First-principles data

TaNbRu₂Co₂Al₂ [P-4m2, No. 115], 1 + 1 superlattice | LDA+SOC | magnetic moment per atom: 0.2 μ_B/atom
TiWCoCu [Pm, No. 6] | DFT (PBEsol) (remark: doubtful) | magnetic moment per atom: 0.0 μ_B/atom
full-Heusler CrCo₂In | DFT (PBEsol) | magnetic moment per atom: 0.8 μ_B/atom; vs lab value: saturation moment per atom 0.295 μB (at 4.2 or 5 K)
Eu₂HFCl₂ [P-4m2, No. 115], 1 + 1 superlattice | WC | magnetic moment per atom: 2.3 μ_B/atom
Ti₁₀VCr [P-62m, No. 189], 1 + 1 superlattice | TM | magnetic moment per atom: 0.3 μ_B/atom
Cr₂Ru₂Fe₂InGa [P-4m2, No. 115], 1 + 1 superlattice | DFT-LDA | magnetic moment per atom: 0.3 μ_B/atom
Ta4Mn3Fe [Pmmm] | DFT (PBEsol) | magnetic moment per atom: 0.1 μ_B/atom
FePdNi₄ [P-3m1, No. 164], 1 + 1 superlattice | MGGAC | magnetic moment per atom: 1.0 μ_B/atom
HfVS₄ [P-3m1, No. 164] | DFT-LDA | magnetic moment per atom: 0.2 μ_B/atom
BaEuZn₄Si₃Ge [Amm2, No. 38], 1 + 1 superlattice | HSE06 hybrid DFT | magnetic moment per atom: 0.7 μ_B/atom
MnRhZn2 [P4/mmm] | DFT-LDA | magnetic moment per atom: 1.0 μ_B/atom
MnCu₄ZnInGa [P4mm, No. 99], 2 + 2 superlattice | EV93 | magnetic moment per atom: 0.4 μ_B/atom
HfFeIr₂Co₂AlGa [P-4m2, No. 115], 1 + 1 superlattice | HSE06 hybrid DFT | magnetic moment per atom: 0.8 μ_B/atom
CrTi₂HfC₂N₂ [Cm, No. 8], 4 + 4 superlattice | r2SCAN meta-GGA | magnetic moment per atom: 0.3 μ_B/atom
IrCo4 [I4/m] | r2SCAN meta-GGA | magnetic moment per atom: 1.7 μ_B/atom
Nb₂V₂CrMoAl₂ [Pm, No. 6], 1 + 1 superlattice | r2SCAN meta-GGA (remark: doubtful) | magnetic moment per atom: 0.1 μ_B/atom
TiWSi₂O₈ [Pmm2, No. 25], 2 + 2 superlattice | DFT (PBEsol) | magnetic moment per atom: 0.0 μ_B/atom
GdYIn₂Al₄ [P4/mmm, No. 123], 2 + 2 superlattice | DFT (PBEsol) | magnetic moment per atom: 0.9 μ_B/atom
SrFeO₂ [Cmcm, No. 63] | DFT (PBEsol) | magnetic moment per atom: 0.7 μ_B/atom
Fe₃Co₂Ir₂Cu [P4mm, No. 99], 1 + 1 superlattice | WC | magnetic moment per atom: 1.6 μ_B/atom
Co₄Pt₂Cu₃Ni₃ [Pmm2, No. 25], 1 + 1 superlattice | TM | magnetic moment per atom: 0.8 μ_B/atom
U2CuAuSn2 [P-3m1], 2 + 2 superlattice | rVV10 | magnetic moment per atom: 0.9 μ_B/atom
CaUSi4 [Pmma], 2 + 2 superlattice | PBEsol+SOC (remark: not the ground state) | magnetic moment per atom: 0.2 μ_B/atom
Ta2Cr3Co [R-3m] | r2SCAN meta-GGA (remark: doubtful) | magnetic moment per atom: 0.5 μ_B/atom
MnSeTe, 2D sheet, two layers, parallel, Se over Mn | DFT (PBEsol) | magnetic moment per atom: 1.0 μ_B/atom
Ag2AlFeCl6I2 [P1], 2 + 2 superlattice | HSE06 hybrid DFT | magnetic moment per atom: 0.4 μ_B/atom
MnFeIr₄Co₂ [Pmmm, No. 47], 1 + 1 superlattice | mBEEF | magnetic moment per atom: 1.1 μ_B/atom
CrGeO₂ [R-3m, No. 166] | BEEF-vdW | magnetic moment per atom: 0.7 μ_B/atom
MnFeCo6Ga4 [Cmmm], 1 + 1 superlattice | WC | magnetic moment per atom: 0.8 μ_B/atom